DFT results

Crystal & Space group & System & Method & Remark & ΔH$_f$ [eV per atom] \\
\hline
ordered Mo$_{0.5}$W$_{0.5}$AlN$_2$ & P3m1, no. 156 & 2 + 2 superlattice & GGA-PBEsol & - & -0.69 \\
ordered Sn$_{0.5}$Ge$_{0.5}$Te$_{0.25}$S$_{0.25}$Se$_{0.5}$ & Pm, no. 6 & 2 + 2 superlattice & rev-vdW-DF2 & - & -0.32 \\
Hf$_2$NbWO$_8$ & P1, no. 1 & 1 + 1 superlattice & LDA & doubtful: it includes the strain energy of another functional's geometry & -3.15 \\
TiClF & P6$_3$/mmc, no. 194 & - & LDA & - & -2.12 \\
ordered In$_{0.5}$Ga$_{0.25}$Al$_{0.25}$Sb$_{0.5}$As$_{0.5}$ & P1, no. 1 & 2 + 2 superlattice & PET-OMat-S (machine-learned potential) & - & -0.19 \\
ordered Sn$_{0.5}$Ge$_{0.5}$S$_{0.25}$Se$_{0.25}$Te$_{0.5}$ & Pm, no. 6 & 2 + 2 superlattice & LDA & doubtful: it includes the strain energy of another functional's geometry & -0.21 \\
Ta$_2$TiCN$_2$ & Pm, no. 6 & - & r²SCAN & - & -1.05 \\
HfTiN & P$\bar{4}$2$_1$m, no. 113 & 2 + 2 superlattice & GGA-PBE & - & -1.24 \\
ordered Hg$_{0.5}$Mg$_{0.5}$S & P6$_3$mc, no. 186 & - & PET-OMat-S (machine-learned potential) & - & -0.76 \\
In$_6$PNAs$_4$ & Pmm2, no. 25 & 1 + 1 superlattice & GGA-PBEsol & - & -0.10 \\
AgAuCu$_2$Sn$_2$ & I4mm, no. 107 & 1 + 1 superlattice & LAK & doubtful: it includes the strain energy of another functional's geometry & 0.13 \\
ordered Ga$_{0.5}$Al$_{0.5}$Sb$_{0.5}$As$_{0.5}$ & Cm, no. 8 & 4 + 4 superlattice & GGA-PBEsol & - & -0.22 \\
Mo2S2TeSe & R3m & 1 + 1 superlattice & PBE+D3(BJ) & - & -0.71 \\
ordered Cs$_{0.5}$K$_{0.5}$AlF$_4$ & P$\bar{4}$m2, no. 115 & 2 + 2 superlattice & PET-MAD-S 1.6 (machine-learned potential) & - & -3.54 \\
ordered InAs$_{0.25}$P$_{0.25}$Sb$_{0.5}$ & P$\bar{4}$2m, no. 111 & 1 + 1 superlattice & GGA-PBEsol & - & -0.10 \\
Al$_3$Ga$_3$P$_4$As$_2$ & Cm, no. 8 & 2 + 2 superlattice & GGA-PBEsol & - & -0.43 \\
Zr$_2$CoP & P2$_1$/m, no. 11 & - & MACE-MPA-0 (machine-learned potential) & - & -0.95 \\
HfMoN$_2$ & P$\bar{6}$m2, no. 187 & - & PET-MAD-S 1.6 (machine-learned potential) & - & -1.07 \\
PdBrCl & R$\bar{3}$m, no. 166 & 2 + 2 superlattice & rev-vdW-DF2 & - & -0.37 \\
ScInAlN$_3$ & Cm, no. 8 & - & r²SCAN & doubtful: it includes the strain energy of another functional's geometry & -1.17 \\
LaPt$_2$AlSi & P4/nmm, no. 129 & - & MS2 & doubtful: it includes the strain energy of another functional's geometry & -1.02 \\
CsGeI$_2$Br & Pmmm, no. 47 & - & GGA-PBEsol & - & -1.05 \\
CdHgAs4 & P2221 & 2 + 2 superlattice & r²SCAN & - & -0.06 \\
B$_2$PSb & R3m, no. 160 & - & LDA & - & 0.13 \\